Computed values

MgAuBiTe3 (P21/m) by DFT-r2SCAN → bulk modulus 30 GPa
TiMo5PtAl (Pmm2) by EAM (force field) → bulk modulus 208 GPa
AgPt3Cu2Al10 (Amm2) by MACE-MPA-0 (machine-learned potential) → bulk modulus 112 GPa
ordered Mg0.5Cd0.5S0.75Te0.25 (P3m1) by DFT-PBEsol → bulk modulus 51 GPa
BSiGeP (P-4) by PET-OMat-S (machine-learned potential) → bulk modulus 107 GPa
Zr6SiSb2 (P-62m) by DFT-PBEsol → bulk modulus 126 GPa
Pd4AuIn (C2/m) by PET-MAD-S 1.6 (machine-learned potential) → bulk modulus 143 GPa
ordered In0.75Ga0.25N (I-42m) by DFT-r2SCAN → bulk modulus 151 GPa
MgMnSi (P4/nmm) by DFT-r2SCAN (remark: doubtful) → bulk modulus 74 GPa
MnFeGa (I4mm) by DFT-PBEsol → bulk modulus 201 GPa
CaScAu4 (P4/mmm) by SevenNet-l3i5 (machine-learned potential) → bulk modulus 81 GPa
Mg2CdHgSeTe3 (Pm) by PET-MAD-S 1.6 (machine-learned potential) → bulk modulus 39 GPa
La2RuCo3 (P63/mmc) by PET-OMat-S (machine-learned potential) → bulk modulus 91 GPa
CuAg5ZnO8 (Immm) by MACE-MPA-0 (machine-learned potential) → bulk modulus 95 GPa
K4AuCuAsP (Cm) by DFT-PBEsol → bulk modulus 25 GPa
Mg2Ge3O8 (P63mc) by rigid-ion Morse (force field) → bulk modulus 168 GPa
Ag4TiSiTe6 (Cm) by SevenNet-0 (machine-learned potential) → bulk modulus 39 GPa
Na2Li2NpO5 (Cm) by DFT-PBEsol → bulk modulus 62 GPa
ordered Ta0.5Nb0.5Sn2 (I422) by PET-OMat-S (machine-learned potential) → bulk modulus 87 GPa
SrTiSb2 (R-3m) by PET-OMAD-S (machine-learned potential) → bulk modulus 55 GPa
SrMg2Au4Al (R-3m) by MACE-MPA-0 (machine-learned potential) → bulk modulus 53 GPa
LuAlC (P21/m) by PET-MAD-S 1.6 (machine-learned potential) → bulk modulus 102 GPa
MnPdS2 (R-3m) by DFT-PBEsol (remark: doubtful: it relaxed to a cell whose proportions differ from the given one's by over 8%) → bulk modulus 104 GPa
W2Ru2Cu3Ni (Fmmm) by DFT-r2SCAN → bulk modulus 252 GPa
Pb3CdSnTe5 (Cm) by DFT-PBEsol (remark: doubtful: it relaxed to a cell whose proportions differ from the given one's by over 8%) → bulk modulus 47 GPa
trigonal Rb2GeF6 by r2SCAN+D3(BJ) → bulk modulus 34 GPa
Cu3SnSb (P21/m) by DFT-PBEsol → bulk modulus 101 GPa
GaBiO4 (Cmmm) by DFT-r2SCAN → bulk modulus 182 GPa
MoPAs (Cmc21) by MACE-MPA-0 (machine-learned potential) → bulk modulus 152 GPa
Co2ZnSi (Cmmm) by DFT-HSE06 → bulk modulus 210 GPa
Sc2SbTe (P4/mmm) by DFT-PBEsol → bulk modulus 72 GPa
ordered Cd0.5Hg0.25Zn0.25S (Pm) by PET-OMat-S (machine-learned potential) → bulk modulus 55 GPa